Calculated properties

Within r2SCAN+U, indium titanium oxide (In$_{2}$TiO$_{3}$) [Pnma, orthorhombic] is found to have an average atomic basin volume of indium from Bader analysis of 27.5 Å³, an average atomic basin volume of titanium from Bader analysis of 7.6 Å³ and an average atomic basin volume of oxygen from Bader analysis of 14.9 Å³. Within r2SCAN, LaMnRhP2 [I-4m2] is found to have an average atomic basin volume of lanthanum from Bader analysis of 21.4 Å³, an average atomic basin volume of manganese from Bader analysis of 11.0 Å³, an average atomic basin volume of rhodium from Bader analysis of 17.6 Å³ and an average atomic basin volume of phosphorus from Bader analysis of 19.7 Å³. Within r2SCAN, the Mg-Ta-Al compound Mg$_{16}$TaAl$_{12}$ [R3m, rhombohedral] is found to have an average atomic basin volume of magnesium from Bader analysis of 8.0 Å³, an average atomic basin volume of tantalum from Bader analysis of 27.6 Å³ and an average atomic basin volume of aluminum from Bader analysis of 33.4 Å³. ordered YTe$_{0.8}$Se$_{0.2}$ [I4/mmm, tetragonal] was studied in r2SCAN+rVV10, where its average atomic basin volume of yttrium from Bader analysis equals 17.4 Å³, its average atomic basin volume of tellurium from Bader analysis equals 39.8 Å³ and its average atomic basin volume of selenium from Bader analysis equals 33.6 Å³. the Y-Nb-Co compound YNb$_{2}$Co$_{2}$ [I4/mmm, tetragonal] was studied in r2SCAN, where its average atomic basin volume of yttrium from Bader analysis equals 15.8 Å³, its average atomic basin volume of niobium from Bader analysis equals 17.1 Å³ and its average atomic basin volume of cobalt from Bader analysis equals 19.4 Å³. Within r2SCAN, MgZr3Al [Cmcm] is found to have an average atomic basin volume of magnesium from Bader analysis of 8.2 Å³, an average atomic basin volume of zirconium from Bader analysis of 24.4 Å³ and an average atomic basin volume of aluminum from Bader analysis of 25.9 Å³. LiPb2B5O10 [P21/m] was studied in r2SCAN, where its average atomic basin volume of lithium from Bader analysis equals 2.9 Å³, its average atomic basin volume of lead from Bader analysis equals 23.3 Å³, its average atomic basin volume of boron from Bader analysis equals 1.4 Å³ and its average atomic basin volume of oxygen from Bader analysis equals 14.7 Å³. Within r2SCAN, the La-Au-Zn-Al compound LaAuZnAl$_{2}$ [I$\bar{4}$m2, tetragonal] is found to have an average atomic basin volume of lanthanum from Bader analysis of 23.0 Å³, an average atomic basin volume of gold from Bader analysis of 30.4 Å³, an average atomic basin volume of zinc from Bader analysis of 20.5 Å³ and an average atomic basin volume of aluminum from Bader analysis of 14.5 Å³.